Calculated properties

With r2SCAN+U, we obtain for CaFe3Si4O12 (C2, No. 5) a total magnetic moment per atom of 0.00 μ_B/atom.
Calculations on NbMn2B4 (Immm, No. 71) with PBEsol+DMFT at 600 K with a fixed double counting yield a spectral weight on magnetic ions normalised to the total at the poorer edge of the DMFT energy gap, assigned 0 if there is no gap or a broad band sets it of 0.00 %.